First-principles data

According to HSE06, a Zr_{Ta} center in hafnium tantalum niobium carbide HfTa₂Nb₂C₅ in R3̄m (1 in 8) has a substitutional energy of -0.71 eV.

According to PET-OMat-S (machine-learned potential), a Hg_{Ga} center in intermetallic Ni₃Zn₃Ga in R3̄m (1 in 4) has a substitutional energy of 1.07 eV.

According to PBEsol, a Co_{Re} center in ReSTe in I4̄m2 (1 in 8) (remark: doubtful) has a substitutional energy of 1.07 eV.

At the optB88-vdW level, Cd substituting for Ta in 2H-TaS2 in P63/mmc (1 in 8) (remark: doubtful: it includes the strain energy of another functional's geometry) shows a substitutional energy of 4.07 eV.

At the SCAN+rVV10 level, a Sn_{Fe} center in rubidium lithium iron fluoride Rb₂LiFeF₆ in Fm3̄m (1 in 4) (remark: doubtful: it includes the strain energy of another functional's geometry) shows a substitutional energy of 0.66 eV.

According to LDA, an Ag_{Ru} center (site 1 of 2) in intermetallic Ru₃Rh₂CoAl₆ in C2/m (1 in 6) (remark: doubtful: it includes the strain energy of another functional's geometry) has a substitutional energy of 0.87 eV.

According to HSE06, an Al_{Ga} center (5-fold site) in intermetallic KGa₃ in F222 (1 in 18) (remark: doubtful: it includes the strain energy of another functional's geometry) has a substitutional energy of 0.26 eV.

At the LDA level, La substituting for Np in NpNi2 in C2/m (1 in 12) (remark: doubtful: it includes the strain energy of another functional's geometry) shows a substitutional energy of -0.51 eV.

According to LAK, an In_{Mg} center in cubic dimagnesium silicide (1 in 16) (remark: doubtful) has a substitutional energy of 1.01 eV.

According to HSE06, a Sc_{Ta} center in barium lanthanum tantalum oxide Ba₂LaTaO₆ in C2/m (1 in 4) (remark: doubtful: it includes the strain energy of another functional's geometry) has a substitutional energy of 5.56 eV.

At the LDA level, a Ta_{Ti} center in intermetallic TiMnCu₄Ga₂ in P4/mmm (1 in 4) (remark: doubtful: it includes the strain energy of another functional's geometry) shows a substitutional energy of 1.16 eV.

According to HSE06, an Al_{Si} center (next to 1 Ir, 7 Nb and 1 Si) in niobium iridium silicide Nb₂IrSi₂ in C2/m (1 in 12) has a substitutional energy of 0.77 eV.